DFT results

- first transition state in the aqueous cleavage of the Si-O bond of SiF3-OAs(OH)2 (a cluster model of arsenic-doped oxide) by HF, 3 further explicit waters, etchant at 1 mol/L, associative path; at this point: Si-F forms and H transfer: ωB97M-V/SMD//B3LYP-D4 Si-O Wiberg bond order (bond to the leaving group) 0.81, IAO atomic charge at the Si centre 2.07 e, IAO charge on the leaving O -0.96 e, forming-bond Si–F Wiberg index 0.15
- second transition state in the aqueous cleavage of the Si-O bond of Si(OH)2-O in the ring Si(OH)2O(Si(OH)2O)2 (a cluster model of strained SiO2) by acid hydrolysis with H3O⁺, 3 further explicit waters, etchant at 1 mol/L, associative path; at this point: H transfer: ωB97M-V/SMD//B3LYP-D4 Si-O Wiberg bond order (bond to the leaving group) 0.42, IAO atomic charge at the Si centre 1.90 e, IAO charge on the leaving O -0.90 e